Calculated properties

At the r2SCAN level, an O atom (bonded to 1 In, 1 Ga and 1 Zn; 3.03 Å from the defect) at an O vacancy holding two H (charge +2; as one H on metal and a hydroxyl; the missing O was bonded to 2 Ga and 1 Zn; nearest metals Ga at 1.9 Å, Ga at 1.9 Å, Zn at 2.6 Å, In at 3.6 Å and Ga at 3.8 Å) in a-InGaZnO₄ at a low density of 5.24 g/cm³ (remark: not checked against measurements; a learned potential made the glass; without the cell's charged background, about 0.2 eV higher per unit of positive charge; with the core hole its sign may differ) shows an initial-state O 1s binding-energy shift (relative to its element's mean in the defect-free film) of 0.51 eV and an initial-state O 1s binding-energy shift (relative to the same atom without the defect) of 0.26 eV.

According to LDA, an antiparallel bilayer of CdI2-type ZnCl2 on H-MoTe2 sliding from AbA BaC to AbA CbA stacking (sites lettered from the bottom, anions in capitals, strained to a common lattice) (remark: not checked against measurements) has a peak interlayer shear stress (out of AbA BaC stacking) of 332 MPa.

According to r2SCAN+rVV10, the etch step *TiBr2 + *Br → TiBr3(g) (the Ti is an adatom, and takes Br from the terrace) on Ti(0001) with a terrace Br density of 0.8 per nm² (periodic surface cell, 1.19 nm² in area) (remark: not checked against measurements; other bonds change too; r2SCAN+rVV10's magnetism here may be an artefact) has an activation barrier of 0.21 eV and a reverse barrier (from the adsorbed products) of 0.06 eV.

According to LDA on r2SCAN+rVV10 geometries, a wurtzite Al₀.₆₇Sc₀.₃₃N(0001) capacitor with short-circuited Al(111) electrodes (8 cation planes thick, ordered alloy with zigzag chains of the rarer cation, fcc Al strained to fit the film, abrupt single-domain model, with 1/3 H added for each outermost cation at its top interface, polarized away from the top interface) (remark: not checked against measurements; an electrode reconstructed; an electrode reconstructed in the reference capacitor; includes any change in the interface's reconstruction) has an energy change from the stoichiometric interface (relative to H2 at 0 K, uncorrected) of -0.11 eV per H added.